First-principles data

crystal; system; theory; remark; lowest principal static permittivity; middle principal static permittivity; highest principal static permittivity
rock-salt BaO with 2 Mg for Ba in 16 formula units; one quasi-random cell, stress-free, space group Cm, pseudocubic axes a ≤ b ≤ c, single domain at 0 K and fixed strain; r2SCAN+rVV10 with PBEsol's Born charges and ε∞; this method missed its lab check; 26.1; 26.3; 27.4
rutile TiO2 with 2 W for Ti and 1 Ti vacancy in 16 formula units; lowest arrangement found, stress-free, space group Fmm2, the ideal rutile cell's axes a ≤ b, single domain at 0 K and fixed strain; DFT (PBEsol); "the same calculation in r2SCAN+rVV10 missed its lab check; a very soft mode makes the permittivity uncertain along one axis; functionals disagree on whether it's polar; the cell is polar, so this may be a frozen ferroelectric's response; undoped rutile TiO2 comes out much too soft"; 263; 338; 570
rutile-type TiO₂ incorporating 3 B on the Ti sublattice and 1 B in the interstices per 12 formula units; lowest arrangement found, stress-free, space group P1, the ideal rutile cell's axes a ≤ b, single domain at 0 K and fixed strain; DFT (LDA); "the same calculation in r2SCAN+rVV10 missed its lab check; the rutile cell is partly reconstructed; the rutile cell can't hold a distortion that may lower it; the cell is polar, so this may be a frozen ferroelectric's response; undoped rutile TiO2 comes out much too soft"; 34.8; 36.4; 61.2
rutile (101) TiO₂/GeO₂ SL; 3 and 1 cation planes in turn, stress-free, space group P21/c, the ideal rutile cell's axes, single domain at 0 K and fixed strain; DFT (PBEsol); "the same calculation in r2SCAN+rVV10 missed its lab check; undoped rutile TiO2 comes out much too soft"; 59.4; 97.1; 275
perovskite BaZrO₃ with 2 Al substituting for Zr and 1 O vacancy per 8 formula units; lowest arrangement found, stress-free, space group Amm2, pseudocubic axes a ≤ b ≤ c, single domain at 0 K and fixed strain; DFT (PBEsol); the same calculation in r2SCAN+rVV10 missed its lab check; 36.6; 38.1; 53.5
BaTiO₃ in the perovskite structure with 1 H_i and 1 Ti-site Sc per 8 f.u.; lowest arrangement found, stress-free, space group P1, pseudocubic axes a ≤ b ≤ c, single domain at 0 K and fixed strain; r2SCAN+rVV10 with PBEsol's Born charges and ε∞; "this method missed its lab check; functionals disagree over twofold along one direction; the cell is polar, so this may be a frozen ferroelectric's response"; 28.6; 41.1; 62.5
perovskite SrZrO3 with 6 Sn for Zr in 8 formula units; one quasi-random cell, stress-free, space group P21/m, pseudocubic axes a ≤ b ≤ c, single domain at 0 K and fixed strain; DFT (LDA); the same calculation in r2SCAN+rVV10 missed its lab check; 16.7; 18.8; 19.8
perovskite-type BaZrO₃ co-doped on the Ba sublattice with 1 La and 1 Li per 8 formula units; lowest arrangement found, stress-free, space group Pm, pseudocubic axes a ≤ b ≤ c, single domain at 0 K and fixed strain; DFT (LDA); "the same calculation in r2SCAN+rVV10 missed its lab check; the cell is polar, so this may be a frozen ferroelectric's response"; 39.7; 47.8; 61.0
rock-salt SrO with 1 Be for Sr in 16 formula units; stress-free, space group R3m, pseudocubic axes a ≤ b ≤ c, single domain at 0 K and fixed strain; r2SCAN+rVV10 with PBEsol's Born charges and ε∞; this method missed its lab check; 15.0; 15.7; 15.7
perovskite CaTiO3 with 1 C for Ti in 8 formula units; stress-free, space group P1, pseudocubic axes a ≤ b ≤ c, single domain at 0 K and fixed strain; DFT (LDA); "the same calculation in r2SCAN+rVV10 missed its lab check; the cell is polar, so this may be a frozen ferroelectric's response; r2SCAN+rVV10 overestimates undoped CaTiO3's permittivity"; 58.8; 72.5; 95.8
8-formula-unit BaTiO₃ perovskite supercell with 2 La substituted for Ba and 2 Sc for Ti; one quasi-random cell, stress-free, space group Cm, pseudocubic axes a ≤ b ≤ c, single domain at 0 K and fixed strain; DFT (LDA); "the same calculation in r2SCAN+rVV10 missed its lab check; the cell is polar, so this may be a frozen ferroelectric's response"; 41.5; 64.7; 132
perovskite SrZrO3 with 1 Zn for Zr and 1 O vacancy in 8 formula units; lowest arrangement found, stress-free, space group P1, pseudocubic axes a ≤ b ≤ c, single domain at 0 K and fixed strain; r2SCAN+rVV10 with PBEsol's Born charges and ε∞; this method missed its lab check; 25.4; 29.3; 33.1
(110)-oriented BaTiO₃/BaSnO₃ perovskite superlattice; 3 and 1 cation planes in turn, stress-free, space group Pmm2, pseudocubic axes a ≤ b, single domain at 0 K and fixed strain; DFT (LDA); "the same calculation in r2SCAN+rVV10 missed its lab check; the cell is polar, so this may be a frozen ferroelectric's response"; 27.4; 61.3; 112
rutile cell of 16 TiO₂ formula units in which 1 Mg and 1 W occupy Ti sites; lowest arrangement found, stress-free, space group Fmm2, the ideal rutile cell's axes a ≤ b, single domain at 0 K and fixed strain; r2SCAN+rVV10 with PBEsol's Born charges and ε∞; "this method missed its lab check; functionals disagree over twofold along one direction; functionals disagree on how polar it is; the cell is polar, so this may be a frozen ferroelectric's response; undoped rutile TiO2 comes out much too soft"; 263; 278; 319
MgO/ZnO superlattice (rock salt, (110) orientation); 2 and 2 cation planes in turn, stress-free, space group Pmmn, pseudocubic axes a ≤ b, single domain at 0 K and fixed strain; DFT (LDA); "not checked against measurements; r2SCAN+rVV10 misses the rise in permittivity seen in real (Be,Mg)O films"; 13.8; 14.9; 16.6
perovskite BaTiO3 with 1 Zn for Ti and 1 O vacancy in 8 formula units; lowest arrangement found, stress-free, space group Cm, pseudocubic axes a ≤ b ≤ c, single domain at 0 K and fixed strain; r2SCAN+rVV10 with PBEsol's Born charges and ε∞; "this method missed its lab check; the cell is polar, so this may be a frozen ferroelectric's response"; 29.6; 76.0; 95.5
(111)-oriented CaTiO₃/CaHfO₃ perovskite superlattice; 3 and 1 cation planes in turn, stress-free, space group P21/c, pseudocubic axes a ≤ b ≤ c, single domain at 0 K and fixed strain; DFT (PBEsol); "the same calculation in r2SCAN+rVV10 missed its lab check; r2SCAN+rVV10 overestimates undoped CaTiO3's permittivity"; 106; 145; 162
8-formula-unit SrZrO₃ perovskite supercell with 1 Y substituted for Zr and 1 F for O; lowest arrangement found, stress-free, space group P1, pseudocubic axes a ≤ b ≤ c, single domain at 0 K and fixed strain; DFT (PBEsol); "the same calculation in r2SCAN+rVV10 missed its lab check; the cell is polar, so this may be a frozen ferroelectric's response"; 31.1; 32.4; 40.4